Computed values

low-density non-crystalline InGaZnO4 (mass density 5.24 g/cm³), O atom (bonded to 1 In, 1 Ga and 1 Zn; to 2 In, 1 Ga and 1 Zn without the defect; 2.74 Å from the defect) at an O vacancy holding one H (charge +1; as H on metal; the missing O was bonded to 1 In, 2 Ga and 1 Zn; nearest metals Ga at 2.0 Å, Ga at 2.0 Å, Zn at 2.1 Å, In at 2.4 Å and Zn at 3.7 Å) / DFT (r2SCAN) (remark: such values missed their lab check; a learned potential made the glass; the structure isn't a minimum in HSE06) / ¹⁷O quadrupole coupling constant (C_Q) 4.49 MHz / electric field gradient asymmetry parameter 0.47
amorphous oxide with a metal composition of In:Ga:Zn = 3:1:1, O atom (bonded to 3 In at 2.06 to 2.15 Å) (the lower in coupling of 2 such), defect-free, quenched sample 1 / HSE06 on r²SCAN geometries (remark: such values missed their lab check; a learned potential made the glass) / ¹⁷O quadrupole coupling constant (C_Q) -3.18 MHz
amorphous oxide with a metal composition of In:Ga:Zn = 1:3:2, O atom (bonded to 2 In and 1 Zn at 1.92 to 2.11 Å), defect-free, quenched sample 5 / r²SCAN with semicore states (remark: such values missed their lab check; a learned potential made the glass) / ¹⁷O quadrupole coupling constant (C_Q) 5.33 MHz
amorphous oxide with a metal composition of In:Ga:Zn = 2:1:3, O atom (bonded to 2 In, 1 Ga and 1 Zn; to 1 In, 1 Ga and 2 Zn without the defect; 2.58 Å from the defect) at an O vacancy holding one H (charge +1; as H on metal; the missing O was bonded to 2 In and 2 Zn; nearest metals In at 1.9 Å, Zn at 1.9 Å, In at 2.4 Å, Zn at 2.4 Å and Zn at 3.7 Å) / LAK on r²SCAN geometries (remark: such values missed their lab check; a learned potential made the glass; the sign means little, as η is near 1) / ¹⁷O quadrupole coupling constant (C_Q) -3.47 MHz
amorphous In-Ga mixed oxide with a molar In-to-Ga ratio of 3:1, O atom (bonded to 3 In and 1 Ga; 3.70 Å from the defect) at interstitial H (charge -1; as H on metal; nearest metals In at 1.8 Å, In at 1.9 Å, Ga at 2.8 Å, Ga at 3.2 Å and In at 3.5 Å) / HSE06 on r²SCAN geometries (remark: such values missed their lab check; a learned potential made the glass; usually not the lowest form at this charge) / ¹⁷O quadrupole coupling constant (C_Q) 3.03 MHz
amorphous oxide with a metal composition of In:Ga:Zn = 2:1:1, O atom (bonded to 1 In, 1 Ga and 1 Zn; to 2 In and 1 Zn without the defect; 3.89 Å from the defect) at an O vacancy holding one H (charge -1; as H on metal; the missing O was bonded to 1 In, 1 Ga and 1 Zn; nearest metals Zn at 1.9 Å, In at 2.2 Å, Ga at 2.4 Å, Ga at 3.0 Å and Ga at 3.4 Å) / DFT (r2SCAN) (remark: such values missed their lab check; a learned potential made the glass; metals trap two of the electrons, and in HSE06 such forms are almost never as stable as charge +1; includes a lasting rearrangement of the glass) / ¹⁷O quadrupole coupling constant (C_Q) 4.24 MHz / electric field gradient asymmetry parameter 0.73
amorphous Ga2O3, O atom (bonded to 3 Ga; 3.51 Å from the defect) at an O vacancy holding one H (charge -1; as H on metal; the missing O was bonded to 4 Ga; nearest metals Ga at 1.2 Å, Ga at 1.5 Å, Ga at 3.2 Å, Ga at 3.4 Å and Ga at 3.4 Å) / DFT (r2SCAN) (remark: such values missed their lab check; a learned potential made the glass; metals trap two of the electrons, and in HSE06 such forms are almost never as stable as charge +1) / ¹⁷O quadrupole coupling constant (C_Q) 4.13 MHz / electric field gradient asymmetry parameter 0.24
amorphous oxide with a metal composition of In:Ga:Zn = 1:1:4, O atom (bonded to 1 In, 1 Ga and 1 Zn; 3.45 Å from the defect) at an O vacancy (charge +2; the missing O was bonded to 1 In and 3 Zn; nearest metals Zn at 2.0 Å, Zn at 2.3 Å, In at 2.4 Å, Zn at 2.6 Å and Zn at 3.3 Å) / HSE06 on r²SCAN geometries (remark: such values missed their lab check; a learned potential made the glass) / ¹⁷O quadrupole coupling constant (C_Q) 5.03 MHz